DFT results

## amorphous HfO₂ bearing 6.7 OH groups per square nanometer, O atom (bonded to N) of intact adsorbed N2O, adsorbed at an areal density of 0.84/nm²
r²SCAN+rVV10 results
remark: one small patch, and a learned potential made the glass
length of the O–N bond: 1.18 Å
Δz above the uppermost heavy atom of the adsorbate-free surface: -0.5 Å

## β-trisilicon tetranitride, N vacancy (V_N), charge +2, spin 1/2, on the N site with 3 Si at a mean 1.73 Å, about Cs symmetry, nucleus: Si with 3 N at 1.68 Å, 3.5 Å from the atom with the most spin
PBEsol on HSE06 geometries results
remark: this charge is never the stable one
spin-up minus spin-down electron count in the atom's Voronoi cell: 0.182 electrons

## α-cristobalite SiO2(101) with 4.9 single silanols per nm², C atom (in C8H14HfNO; bonded to 3 H and O) of the adsorbed product of the step O-Hf(C5H5)(NMe2)2* + MeOH → O-Hf(C5H5)(NMe2)(OMe)* + HNMe2 (earlier: HfCp(NMe2)3 binds at O-H and loses NMe2 as HNMe2), coverage 0.61 per nm²
r²SCAN ΔSCF on r²SCAN+rVV10 geometries results
remark: its lab check passed, but had no case like this; the product may have lower forms
C 1s XPS binding energy referred to the vacuum level of the surface before adsorption and calibrated to a single measured peak: 291.98 eV

## bare NiSi (010) substrate (Pnma axes, b < a, c), surface Ni atom (bonded to H and 4 Si, and to Si of the adsorbate; 0.2 Å above the adsorbate-free surface's top heavy atom) beside intact adsorbed SiH3(NiPr2), adsorbed at an areal density of 0.89/nm²
r²SCAN ΔSCF on r²SCAN+rVV10 geometries results
remark: its lab check passed, but had no case like this; the thin slab distorts; the surface is metastable, as it has a lower form; its calibration, in a metal, may not carry over
Ni 2p3/2 XPS peak position on a Fermi-referenced binding-energy scale calibrated with one measured line: 853.85 eV

## non-crystalline In–Ga–Zn oxide with [In]:[Ga]:[Zn] = 4:1:1, In atom (with a share of the trapped electrons; neighbours O at 2.09, 2.09 and 2.11 Å; nearest metal Ga at 2.61 Å; 2.21 Å from the defect) at an O vacancy holding one H (charge -1; as H on metal; the missing O was bonded to 3 In and 1 Ga; nearest metals In at 2.2 Å, In at 2.2 Å, Ga at 2.6 Å, In at 2.9 Å and In at 3.0 Å)
r²SCAN ΔSCF results
remark: not checked against measurements; a learned potential made the glass; metals trap two of the electrons, and in HSE06 such forms are almost never as stable as charge +1; includes a lasting rearrangement of the glass; without the cell's charged background, about 0.2 eV higher per unit of positive charge
In 3d chemical shift in binding energy, referenced to the average of all In sites in the defect-free film: -0.23 eV

## the reaction CH2C* → CH2* + C* on Si-terminated tetragonal WSi2(112)
harmonic transition-state theory on optB88-vdW//rev-vdW-DF2 results
remark: the same calculation in rev-vdW-DF2 missed its lab check on barriers; the surface itself rearranges; the saddle has no imaginary mode on a rigid slab; the saddle is mainly another motion than the bond's breaking
log10 of the forward rate coefficient in s⁻¹ at 200 °C: 1.2
log10 of the forward rate coefficient in s⁻¹ at 300 °C: 3.3
log10 of the forward rate coefficient in s⁻¹ at 400 °C: 4.8
log10 of the reverse rate constant in s⁻¹ at 300 °C, per site at unit coverages: 7.8

## the reaction HCO* → CO* + H* on Ru(10-15)
harmonic transition-state theory on RPBE//rev-vdW-DF2 results
log10 of the reverse rate constant in s⁻¹ at 300 °C, per site at unit coverages: 5.6

## zinc-blende InP [F-43m], vacancy of In next to a vacancy of P, charge 0, atom: P with 3 In at 2.52 to 2.54 Å, 2.2 Å from the defect
PBEsol ΔSCF on r²SCAN geometries results
remark: such values missed their lab check, which had only other elements; one k-point can split like atoms by about 0.3 eV
P 2p core-level binding energy shift from the defect-free crystal: -0.56 eV

## polar orthorhombic (Pca21) HfO2 with Al on 3.12% of the cation sites, Gd on 3.12% of the cation sites and compensating vacancies on 1.56% of the O sites, stress-free, one quasi-random Hf30AlGdO63 cell, uniform polarization reversal with oxygen crossing the cation planes, through Pbcm
DFT (LDA) results
remark: the same calculation in r2SCAN+rVV10 missed its lab check; real films switch at far lower fields
forward-switching intrinsic E_c, from the steepest gradient of the energy–polarization path: 16.7 MV/cm
ideal coercive field from the steepest point of the switching energy profile, backward: 16.2 MV/cm

## amorphous In-Zn-O with In:Zn = 5:1, O atom (bonded to 3 In and 1 Zn; 3.53 Å from the defect) at interstitial H (charge +1; as a hydroxyl; nearest metals Zn at 2.6 Å, In at 2.7 Å, Zn at 2.8 Å, In at 2.9 Å and In at 3.2 Å)
HSE06 on r²SCAN geometries results
remark: such values missed their lab check; a learned potential made the glass
nuclear quadrupole coupling constant C_Q of ¹⁷O: 5.31 MHz

## YSi [Cmcm], interstitial Y
DFT (r2SCAN) results
remark: this method missed its lab check on diffusion in compounds
migration energy along a: 0.81 eV
diffusion activation energy Q along the a axis, defect formation plus migration, stoichiometric composition at 300 °C: 7.37 eV
migration barrier along b: 1.45 eV
E_f + E_m for diffusion along [010], stoichiometric crystal at 300 °C: 8.01 eV
migration barrier along c: 1.23 eV
activation enthalpy for diffusion parallel to c, ΔH_f + ΔH_m, at stoichiometry and 300 °C: 7.79 eV

## native copper oxide modeled as Cu₂O(100) with 5.6 bridging OH nm⁻², Mo(C6H6)2 adsorbed, supercell area of 1.43 nm²
optB88-vdW//r²SCAN+rVV10 results
remark: not checked against measurements; a structure isn't fully relaxed
adsorption energy for molecular (undissociated) adsorption, negative if favourable: -0.94 eV